Calculated properties

Within GGA-PBEsol, Pd2Sn (space group Pnma) is found to have a formation energy from the elements of -0.6 eV per atom.
monoclinic PbSbO2I (space group P21/m) was studied in GGA-PBEsol, where its formation energy from the elements equals -1.2 eV per atom.
Within SOGGA, monoclinic RbK3Ga4H4 (rubidium potassium gallium hydride) (space group Pm) is found to have a formation energy from the elements of -0.2 eV per atom.
LaFe2Si (space group R3m) was studied in r²SCAN (remark: doubtful: it includes the strain energy of another functional's geometry), where its formation energy from the elements equals -0.2 eV per atom.
Within r²SCAN, trigonal Al4PAsSb2 (space group P3m1) is found to have a formation energy from the elements of -0.4 eV per atom.
La2BiTe (space group I41/amd) was studied in optPBE-vdW, where its formation energy from the elements equals -1.4 eV per atom.
Within r2SCAN+SOC, tetragonal TiV3Mo4Pd4 intermetallic (space group I4mm) is found to have a formation energy from the elements of -0.2 eV per atom.
As measured, BaO (Fm-3m) has a formation enthalpy of -553.5 kJ/mol, or -2.868 eV/atom (NaCl type, 298 K). B1 BaO was studied in WC (remark: doubtful: it includes the strain energy of another functional's geometry), where its formation energy from the elements equals -2.6 eV per atom.
tetragonal Co2PdNi2 intermetallic (space group I4/mmm) was studied in r²SCAN, where its formation energy from the elements equals 0.0 eV per atom.
A 2D sheet of orthorhombic Bi2Sb2S3Se3 (space group Pmc21) (number of layers: 1) was studied in rVV10, where its formation energy from the elements equals -0.2 eV per atom.
K2IrCl2Br4 (space group C2/m) was studied in r²SCAN, where its formation energy from the elements equals -1.3 eV per atom.
orthorhombic TaNiTe2 (tantalum nickel telluride) (space group Pmna) was studied in r2SCAN+D3(BJ), where its formation energy from the elements equals -0.4 eV per atom.
Within GGA-PBEsol, Ca2AgGaN (space group P21/m) is found to have a formation energy from the elements of -0.6 eV per atom.
Within N12, Ru2PO5 (space group I41/amd) (remark: doubtful: it includes the strain energy of another functional's geometry) is found to have a formation energy from the elements of -1.3 eV per atom.
Within PET-MAD-S 1.6 (machine-learned potential), rhombohedral Nb2CSb (space group R-3m) is found to have a formation energy from the elements of -0.5 eV per atom.
FeSeO4 (space group Pmn21) was studied in HSE (remark: not the ground state), where its formation energy from the elements equals -1.0 eV per atom.
Within r2SCAN+rVV10, triclinic In2AlGa3As4Sb2 (space group P1) is found to have a formation energy from the elements of -0.3 eV per atom.
Within HSE, monoclinic Cd4HgS3Te2 (space group Cm) is found to have a formation energy from the elements of -0.6 eV per atom.
SrCa2O3 (space group P-3m1) was studied in DFT-LDA (remark: doubtful: it includes the strain energy of another functional's geometry), where its formation energy from the elements equals -3.2 eV per atom.
NaAg2TlSe2 (space group P-3m1) was studied in MS1 (remark: doubtful: it includes the strain energy of another functional's geometry), where its formation energy from the elements equals -0.4 eV per atom.
orthorhombic Mg8S3O2SeTe2 (space group Pmm2) was studied in MACE-MPA-0 (machine-learned potential) (remark: doubtful: it relaxed to a cell whose proportions differ from the given one's by over 8%), where its formation energy from the elements equals -1.4 eV per atom.
Within mBEEF, rhombohedral Y2Pd6B (yttrium palladium boride) (space group R-3m) (remark: doubtful: it includes the strain energy of another functional's geometry) is found to have a formation energy from the elements of -0.9 eV per atom.
Within SevenNet-0 (machine-learned potential), tetragonal Y4HfTiIr2Si4 (space group I-42m) is found to have a formation energy from the elements of -0.9 eV per atom.
Within GGA-PBEsol, monoclinic LaYTaNbO8 (space group C2) is found to have a formation energy from the elements of -3.3 eV per atom.
Within HSE, BaMnIrAs2 (space group I-4m2) (remark: not the ground state; doubtful: it includes the strain energy of another functional's geometry) is found to have a formation energy from the elements of -0.7 eV per atom.
monoclinic La4AgAu3 intermetallic (space group Pm) was studied in SevenNet-l3i5 (machine-learned potential), where its formation energy from the elements equals -0.7 eV per atom.
monoclinic Hf8Zr3TiN4 (hafnium zirconium titanium nitride) (space group C2/m) was studied in GGA-PBEsol, where its formation energy from the elements equals -1.0 eV per atom.
Within MS0, cubic GeC2N4 (space group Pn-3m) is found to have a formation energy from the elements of 0.3 eV per atom.
orthorhombic BaH2TeO2F4 (space group Pmn21) was studied in rMS-RPBEl (remark: doubtful: it includes the strain energy of another functional's geometry), where its formation energy from the elements equals -2.0 eV per atom.
Within rVV10, a sheet of CrMn3Te8 (space group R-3m) (1 layer) is found to have a formation energy from the elements of 0.0 eV per atom.
Within r²SCAN, tetragonal HfIr8 intermetallic (space group I4/mmm) is found to have a formation energy from the elements of -0.3 eV per atom.
hexagonal ordered Hf0.5Zr0.5N (space group P-6m2) was studied in PET-MAD-S 1.6 (machine-learned potential), where its formation energy from the elements equals -2.0 eV per atom.